* NiPSe3 in C2/m, #12: r2SCAN+rVV10 (remark: without LO-TO splitting) ω_max(Γ) 497 cm^-1
* CuGeO3 in P21/c, #14, T = 600 K: r²SCAN phonon frequency below which 50% of the heat is carried for a grain size of 100 nm 93 cm^-1, phonon frequency below which 90% of the heat is carried for a grain size of 100 nm 270 cm^-1
* quartz-type BPO4 in P3121, #152, holes: r2SCAN + spin-orbit coupling S at carrier concentration 1e+18 cm⁻³ and T = 600 K 839 μV/K, S at carrier concentration 1e+19 cm⁻³ and T = 600 K 640 μV/K, S at carrier concentration 1e+20 cm⁻³ and T = 600 K 442 μV/K, S at carrier concentration 1e+21 cm⁻³ and T = 600 K 246 μV/K
* Sr2ZnBiN in P21/m, at 600 K: r2SCAN+rVV10 intragranular κ_lat along the a axis (grain size 100 nm) 0.82 W/(m K), lattice contribution to the thermal conductivity along b within one grain of size 100 nm 1.2 W/(m K), grain-interior phonon thermal conductivity parallel to c at 100 nm grain size 0.59 W/(m K)
* Al8SbAs7 in F-43m, holes: HSE06 + spin-orbit coupling S at carrier concentration 1e+18 cm⁻³ and T = 300 K 466 μV/K, S at carrier concentration 1e+19 cm⁻³ and T = 300 K 272 μV/K, S at carrier concentration 1e+20 cm⁻³ and T = 300 K 112 μV/K, S at carrier concentration 1e+21 cm⁻³ and T = 300 K 40 μV/K
* CuBS2 in P21, #4, conduction electrons: HSE06 + spin-orbit coupling S at carrier concentration 1e+18 cm⁻³ and T = 600 K -685 μV/K, S at carrier concentration 1e+19 cm⁻³ and T = 600 K -487 μV/K, S at carrier concentration 1e+20 cm⁻³ and T = 600 K -291 μV/K, S at carrier concentration 1e+21 cm⁻³ and T = 600 K -111 μV/K
* Tl3TaSe4 in I-43m, #217: r2SCAN+rVV10 NN Ta–Se separation 2.40 Å, NN Tl–Se separation 3.22 Å
* CsErCdTe3 in Cmcm, #63: r2SCAN+rVV10 and r2SCAN Frohlich constant for electrons 1.77, electron polaron binding energy 29 meV, effective mass of the electron polaron 0.72 m0, dimensionless Fröhlich hole–phonon coupling constant 1.67, binding energy E_pol of a hole polaron 27 meV, hole polaron effective mass 0.61 m0
* ZnIn2Te4 in P-42m, electrons: r2SCAN + spin-orbit coupling (remark: The undoped crystal's own electrons and holes change the coefficient by 10 μV/K or more up to 10¹⁸ per cm³ at 900 K, and the second set's often at heavier doping and lower temperature too. Those values hang on the gap, and on giving electrons and holes the same relaxation time. r2SCAN usually makes a gap too narrow. HSE06 gives these bands a gap of 1.23 eV) S at carrier concentration 1e+18 cm⁻³ and T = 600 K -509 μV/K, S at carrier concentration 1e+19 cm⁻³ and T = 600 K -314 μV/K, S at carrier concentration 1e+20 cm⁻³ and T = 600 K -142 μV/K
* Ca2BiNbO6 in Cmc21, #36: r²SCAN centroid of the Ca-projected phonon DOS 209 cm^-1, centroid of the Bi-projected phonon DOS 111 cm^-1, centroid of the Nb-projected phonon DOS 272 cm^-1, centroid of the O-projected phonon DOS 393 cm^-1
* BaTa2O6 in Pbam, #55, T = 300 K: r²SCAN median v_g (heat carriers, highest-κ direction) 3.0 km s⁻¹, κ-weighted median phonon lifetime for transport along the most conductive direction 2.1 ps
* ordered W0.75Mo0.25Se2 in P-6m2, #187: r2SCAN + spin-orbit coupling (remark: The undoped crystal's own electrons and holes change the coefficient by 10 μV/K or more up to 10¹⁸ per cm³ at 900 K, and the second set's often at heavier doping and lower temperature too. Those values hang on the gap, and on giving electrons and holes the same relaxation time. r2SCAN usually makes a gap too narrow. HSE06 gives these bands a gap of 1.31 eV) σ/τ at zero doping and T = 600 K 0.00052 ×10¹⁸ per Ω m s, σ/τ at zero doping and T = 900 K 0.024 ×10¹⁸ per Ω m s
* MgZnO2 in P3m1, holes: HSE06 + spin-orbit coupling S at carrier concentration 1e+18 cm⁻³ and T = 300 K 708 μV/K, S at carrier concentration 1e+19 cm⁻³ and T = 300 K 510 μV/K, S at carrier concentration 1e+20 cm⁻³ and T = 300 K 316 μV/K, S at carrier concentration 1e+21 cm⁻³ and T = 300 K 145 μV/K
* Zr3NbC2N2 in R-3m, #166: r²SCAN plasma frequency along the a axis 6.4 eV, Drude plasma energy ħω_p in the c direction 5.7 eV
* NaP in P212121, #19: r²SCAN elastic stiffness constant C44 10.4 GPa, elastic stiffness constant C55 24.6 GPa, elastic stiffness constant C66 8.7 GPa
* Ca2YNbO6 in P21/c, #14, holes: HSE06 + spin-orbit coupling S at carrier concentration 1e+18 cm⁻³ and T = 600 K 827 μV/K, S at carrier concentration 1e+19 cm⁻³ and T = 600 K 629 μV/K, S at carrier concentration 1e+20 cm⁻³ and T = 600 K 430 μV/K, S at carrier concentration 1e+21 cm⁻³ and T = 600 K 232 μV/K
* Ho2O2(CN2) in P-3m1, holes: HSE S at carrier concentration 1e+18 cm⁻³ and T = 900 K 823 μV/K, S at carrier concentration 1e+19 cm⁻³ and T = 900 K 625 μV/K, S at carrier concentration 1e+20 cm⁻³ and T = 900 K 426 μV/K, S at carrier concentration 1e+21 cm⁻³ and T = 900 K 230 μV/K
* C16H16I2O14Zn2 in C2, #5, holes: r2SCAN + spin-orbit coupling (remark: The holes are so heavy that they may hop rather than move in bands, which the calculation assumes) S at carrier concentration 1e+18 cm⁻³ and T = 600 K 702 μV/K, S at carrier concentration 1e+19 cm⁻³ and T = 600 K 503 μV/K, S at carrier concentration 1e+20 cm⁻³ and T = 600 K 303 μV/K, S at carrier concentration 1e+21 cm⁻³ and T = 600 K 91 μV/K
* YCu2ScO2Se2 in P4mm, #99: r²SCAN (remark: signs depend on the cell's orientation) lattice-mediated part of the Pockels coefficient r51 3.83 pm/V, lattice-mediated part of the Pockels coefficient r13 0.48 pm/V, lattice-mediated part of the Pockels coefficient r33 -0.13 pm/V
* BaY2PdO5 in P4/mbm, #127, T = 300 K: r²SCAN phonon frequency below which 50% of the heat is carried for a grain size of 100 nm 95 cm^-1, phonon frequency below which 90% of the heat is carried for a grain size of 100 nm 353 cm^-1
* TiS3 in P21/m, #11: r²SCAN isotropic average of the electronic dielectric tensor 9.70, average total dielectric constant (electronic + ionic) 13.3, average polar phonon energy 41 meV, average phonon energy ⟨ħω⟩ 32 meV
* HfTe5 in Cmcm, #63: r2SCAN + spin-orbit coupling (remark: The undoped crystal's own electrons and holes change the coefficient by 10 μV/K or more up to 10¹⁹ per cm³ at 300 K, up to 10²⁰ at 600 K and up to 10²⁰ at 900 K, and the second set's often at heavier doping and lower temperature too. Those values, of which some even have their sign reversed, hang on the gap, and on giving electrons and holes the same relaxation time. r2SCAN can close a real gap. HSE06 gives these bands a gap of 0.06 eV) σ/τ at zero doping and T = 300 K 2.5 ×10¹⁸ per Ω m s, σ/τ at zero doping and T = 600 K 9.7 ×10¹⁸ per Ω m s, σ/τ at zero doping and T = 900 K 20 ×10¹⁸ per Ω m s
* AgMgGaTe3 in Cm, #8: r2SCAN + spin-orbit coupling (remark: The undoped crystal's own electrons and holes change the coefficient by 10 μV/K or more up to 10¹⁸ per cm³ at 600 K and up to 10¹⁹ at 900 K, and the second set's often at heavier doping and lower temperature too. Those values, of which some even have their sign reversed, hang on the gap, and on giving electrons and holes the same relaxation time. r2SCAN usually makes a gap too narrow. HSE06 gives these bands a gap of 0.97 eV) undoped Seebeck coefficient along the third-best conducting direction at 300 K -1032 μV/K, undoped Seebeck coefficient along the third-best conducting direction at 600 K -580 μV/K, undoped Seebeck coefficient along the third-best conducting direction at 900 K -403 μV/K
* SrSnS2 in Cm, #8, conduction electrons: HSE06 + spin-orbit coupling S at carrier concentration 1e+18 cm⁻³ and T = 300 K -390 μV/K, S at carrier concentration 1e+19 cm⁻³ and T = 300 K -198 μV/K, S at carrier concentration 1e+20 cm⁻³ and T = 300 K -59 μV/K